Calculated properties

- Ru(0001) surface with a monolayer of hydrogen adsorbed at fcc hollow sites, N atom (bonded to 2 C and Zr; one of 3 alike) of intact adsorbed Zr(NMe2)4, surface coverage 0.99 nm⁻²: r²SCAN ΔSCF on r²SCAN+rVV10 geometries (remark: not checked against measurements; partly dissociated, with a bond stretched by over 18%; a bond of the surface opens) initial-state part of the N 1s shift (relative to N bonded to 2 C and Zr in gaseous Zr(NMe2)4, after adding the adsorbate-free surface's work function) 1.32 eV
- clean TiN(100) slab, N atom (bonded to 2 C and Si, and to Ti of the surface) of intact adsorbed trimethyl(pyrrolidino)silane, surface coverage 0.86 nm⁻²: r²SCAN ΔSCF on r²SCAN+rVV10 geometries (remark: not checked against measurements) initial-state part of the N 1s shift (relative to N bonded to 2 C and Si in gaseous SiMe3(NC4H8), after adding the adsorbate-free surface's work function) 1.55 eV